Simulation summary

uncovered Ir(111) surface, reaction AlHMe2 → AlMe2* + H* (dissociative adsorption), surface supercell of 1.02 nm² by RPBE//r2SCAN+rVV10 (remark: not checked against measurements; other bonds change too) => reaction energy (from the separated reactants to the product) -2.40 eV
otherwise Cl-saturated Si(001)(2×1) containing rebonded SB steps, reaction CH3* + H* → CH4(g) (recombinative desorption) at two neighbouring rebonded atoms at a step's foot (Ge-CH3 and Ge-H), surface supercell of 4.73 nm² by HSE06-D3(BJ)//r2SCAN+rVV10 with a ωB97M-V cluster correction (remark: not checked against measurements; a state with two lone dangling bonds may have a lower, spin-polarized form) => reaction energy (to the adsorbed products, before desorption) 1.37 eV
CH2NH* → CHNH* + H* on Al/Ni-terminated NiAl(110) by rev-vdW-DF2 (remark: not checked against measurements) => reaction energy (each species adsorbed separately) -0.06 eV
the reaction Al(C2H5)2(acac)* → Al(C2H5)2* + acac* on Al/Co-terminated CoAl(110), acac: acetylacetonate by optB88-vdW//rev-vdW-DF2 (remark: this method puts whole depositions too far uphill; the program warned about an electronic state) => reaction energy (each species adsorbed separately) 0.56 eV
otherwise clean Si0.75Ge0.25(001) in its 2×1 reconstruction, reaction Cl* + H* → HCl(g) (recombinative desorption) at the two atoms of one dimer (Si-Cl and Si-H), surface supercell of 2.41 nm² by rev-vdW-DF2//r2SCAN+rVV10 (remark: not checked against measurements; one random arrangement of the alloy; the surface rearranged as it relaxed) => reaction energy (to the separated products) 2.60 eV, reaction energy (to the adsorbed products, before desorption) 2.22 eV, desorption energy of the gaseous product 0.39 eV
a-Ta2O5 with an OH site density of 4.7 sites/nm², reaction O-H* + HfCl4 → O-HfCl3* + HCl at a full inhibitor layer of butanethiol (bound by BuSH + OH* → C4H9S* + H2O; 3.1 per nm²), less one molecule per cell,, supercell area of 1.27 nm² by ωB97M-V//r2SCAN+rVV10 (remark: not checked against measurements; one patch of a glass that a learned potential made; the slab has a lower form) => reaction energy (from the separated reactants to the adsorbed products) -1.09 eV
step in which adsorbed CH3N(CH)CH3 and adsorbed O react to give adsorbed CH3N(C)CH3 and adsorbed OH on Ru(0001) by RPBE//rev-vdW-DF2 (remark: not checked against measurements) => reaction energy (each species adsorbed separately) -0.03 eV
formation of CH3CH(CH3)CH3* and TaI4* from Ta(CH3CH(CH2)CH3)I4* and H* on the Al termination of Al3Ta(110) by optB88-vdW//rev-vdW-DF2 (remark: this method puts whole depositions too far uphill) => reaction energy (each species adsorbed separately) -1.69 eV
AlN(10-10) with NH2 on every surface Al and H on every surface N, one per atom, reaction N-H* + AlMe2(OiPr) → N-AlMe(OiPr)* + CH4 (first ligand exchange), surface supercell of 0.93 nm² by HSE06-D3(BJ)//r2SCAN+rVV10 (remark: not checked against measurements; other bonds change too) => reaction energy (from the separated reactants to the separated products) -2.53 eV, reaction energy (from the separated reactants to the adsorbed products, before desorption) -2.76 eV, desorption energy of the gaseous product 0.23 eV
HCN(a) → CN(a) + H(a) on the Ni(111) facet by RPBE//rev-vdW-DF2 (remark: not checked against measurements) => reaction energy (each species adsorbed separately) 0.09 eV
amorphous MoO3 with 4.1 OH per nm² (a model of molybdenum's native oxide), reaction O-H* + MoO2Cl2 → O-MoO2Cl* + HCl at a full inhibitor layer of 3-hexyne (bound by hexyne + H* → C6H11*; 2.7 per nm²), less one molecule per cell,, 1.46 nm² cell by optB88-vdW//r2SCAN+rVV10 (remark: not checked against measurements; one patch of a glass that a learned potential made) => reaction energy (from the separated reactants to the separated products) 0.27 eV
native copper oxide modeled as Cu2O(100) with 5.6 bridging OH nm⁻², reaction OH* + BuSH → SBu* + H2O (BuSH = butanethiol), supercell area of 1.43 nm² by r2SCAN+rVV10 (remark: not checked against measurements; the gaseous product is hardly bound there) => reaction energy (from the separated reactants to the adsorbed products) -0.81 eV
elementary step H2* → 2H* on the W(110) surface by optB88-vdW//rev-vdW-DF2 (remark: not checked against measurements) => reaction energy (each species adsorbed separately) -1.00 eV
H-terminated Si(100)-(2×1), one H per surface dimer atom, reaction Si-H* + SiMe3(NMe2) → Si-NMe2* + SiHMe3 (SiMe3(NMe2) = (dimethylamino)trimethylsilane), supercell area of 1.18 nm² by HSE06-D3(BJ)//r2SCAN+rVV10 (remark: not checked against measurements) => reaction energy (from the separated reactants to the adsorbed products) -0.43 eV, reaction energy (from the separated reactants to the separated products) -0.10 eV, desorption energy of the gaseous product 0.34 eV
amorphous Si3N4 with 4.3×10¹⁴ cm⁻² NH2 and 4.3×10¹⁴ cm⁻² NH, reaction [C5H7O2]* + Ru(chd)(CO)3 → [C5H7O2]Ru(chd)(CO)2* + CO (Ru(chd)(CO)3 = tricarbonyl(1,3-cyclohexadiene)ruthenium) at a full inhibitor layer of acetylacetone (enol) (bound by Hacac + NH2* → C5H7O2* + NH3; 3.4 per nm²), less one molecule per cell,, supercell area of 1.16 nm² by HSE06-D3(BJ)//r2SCAN+rVV10 (remark: not checked against measurements; its edge-sharing tetrahedra may be unusually reactive; one patch of a glass that a learned potential made; the slab has a lower form) => reaction energy (from the separated reactants to the adsorbed products) 0.86 eV
a-SiO2 with an OH site density of 4.1 sites/nm², reaction O-H* + Ru(EtCp)2 → O-Ru(EtCp)* + EtCpH (Ru(EtCp)2 = bis(ethylcyclopentadienyl)ruthenium) at a full inhibitor layer of (3-aminopropyl)triethoxysilane (bound by APTES + H* → SiC7H18NO2* + C2H6O; 1.4 per nm²), supercell area of 1.45 nm² by ωB97M-V//r2SCAN+rVV10 (remark: not checked against measurements; one patch of a glass that a learned potential made; the separated products may be too high; the slab has a lower form) => reaction energy (from the separated reactants to the separated products) 1.78 eV
reaction Ir(EtCp)* → Ir(cyclo[C(CHCH3)CHCHCHCH])* + H* on Al/Ir-terminated IrAl(110) by rev-vdW-DF2 (remark: this method puts whole depositions too far uphill) => reaction energy (each species adsorbed separately) -0.14 eV
the reaction CH2CHC* → CHCHC* + H* on Al/Sc-terminated Al3Sc(111) by RPBE//rev-vdW-DF2 (remark: not checked against measurements) => reaction energy (each species adsorbed separately) -0.08 eV
otherwise H-covered 4H-SiC(11-20), reaction N2(g) → N2* (addition to dangling bonds; one N atom bonds to each site) at two top atoms that surface each other across a trough (bare Si and bare C), surface supercell of 1.07 nm² by HSE06-D3(BJ)//r2SCAN+rVV10 (remark: not checked against measurements) => reaction energy (from the separated reactants to the product) -0.62 eV
step HCl* + O* → OH* + Cl* on the (321) facet of Mo by rev-vdW-DF2 (remark: not checked against measurements) => reaction energy (each species adsorbed separately) -1.99 eV
the reaction MoOCl* → MoCl* + O* on Si-terminated Mo3Si(110) by rev-vdW-DF2 (remark: this method puts whole depositions too far uphill) => reaction energy (each species adsorbed separately) 0.30 eV
the reaction CH3NCHO* + O* → CH3NCO* + OH* on Cu(111) by RPBE//rev-vdW-DF2 (remark: not checked against measurements) => reaction energy (each species adsorbed separately) 0.34 eV
GaAs (110) surface, otherwise clean, reaction H* + H* → H2(g) (recombinative desorption) at two bonded surface atoms (Ga-H and As-H), surface supercell of 1.35 nm² by ωB97M-V//r2SCAN+rVV10 (remark: not checked against measurements) => reaction energy (to the separated products) 0.23 eV, reaction energy (to the adsorbed products, before desorption) 0.12 eV, desorption energy of the gaseous product 0.11 eV
cyclo[CH(SiCl3)CHCHCHCH]* → Cp* + SiCl3* on Ni-terminated δ-Ni2Si(100) (* = adsorbed, axes b < a < c) by optB88-vdW//rev-vdW-DF2 (remark: not checked against measurements) => reaction energy (each species adsorbed separately) -0.61 eV
clean C54-TiSi2(001), reaction Ru(dmbd)(CO)3 → Ru(dmbd)(CO)2* + CO* (Ru(dmbd)(CO)3 = tricarbonyl(2,3-dimethylbutadiene)ruthenium), supercell area of 1.57 nm² by r2SCAN+rVV10 (remark: not checked against measurements; other bonds change too; the slab has a lower form) => reaction energy (from the separated reactants to the adsorbed products) -3.26 eV
reaction Ru(CH3C(O)CC(CH3)O)* → Ru* + CH3C(O)CC(CH3)O* on Ru/Si-terminated CsCl-type RuSi(110) by rev-vdW-DF2 (remark: this method puts whole depositions too far uphill) => reaction energy (each species adsorbed separately) 0.54 eV
formation of SiH3* and H* from SiH4* on the Ni/Si-terminated NiSi(111) slab at an initial coverage of 2.6 Si* per nm², A = 1.16 nm² by r2SCAN+rVV10//rev-vdW-DF2 (remark: not checked against measurements) => reaction energy (each species adsorbed separately) -0.91 eV
the reaction HN(CH3)2* → N(CH3)2* + H* on Al-terminated Al3Ti(110) by RPBE//rev-vdW-DF2 (remark: not checked against measurements) => reaction energy (each species adsorbed separately) 0.12 eV
H-covered GaN(0001), strained by +3.0% in its plane, reaction H* + H* → H2(g) (recombinative desorption) at two neighbouring top atoms (Ga-H and Ga-H), three-quarters of the surface atoms H-terminated, A = 1.11 nm² per cell by HSE06-D3(BJ)//r2SCAN+rVV10 (remark: not checked against measurements) => reaction energy (to the separated products) 2.49 eV, reaction energy (to the adsorbed products, before desorption) 2.27 eV, desorption energy of the gaseous product 0.22 eV
step in which adsorbed CHCHCO and adsorbed O react to give adsorbed CCHCO and adsorbed OH on Co(0001) by r2SCAN+rVV10//rev-vdW-DF2 (remark: not checked against measurements) => reaction energy (each species adsorbed separately) 0.33 eV
non-crystalline SiO2 with 1 mol of OH per 6 mol of Si (simulation cell Si36O75H6), reaction Si-O + HCl → Si-Cl + H-O of one molecule with one Si-O bond, attack on the Si of an SiO4 unit at one 1.64 Å bond chosen for a low saddle point, leaving O shared by 2 Si with a bridging angle of 125° by r2SCAN on r2SCAN+rVV10 geometries (remark: the same calculation in r2SCAN+rVV10 missed its lab check on reaction energies; the glass is a bond-switching model) => reaction energy (from the free gas and the empty glass, negative if favourable) 0.42 eV
a-Al2O3 with an OH site density of 7.2 sites/nm², reaction O-H* + Ru(C6H6)(chd) → O-Ru(C6H6)(chd·H)* (Ru(C6H6)(chd) = (benzene)(1,3-cyclohexadiene)ruthenium), supercell area of 1.11 nm² by rev-vdW-DF2//r2SCAN+rVV10 (remark: not checked against measurements; one patch of a glass that a learned potential made; other bonds change too; the slab has a lower form) => reaction energy (from the separated reactants to the adsorbed products) -0.66 eV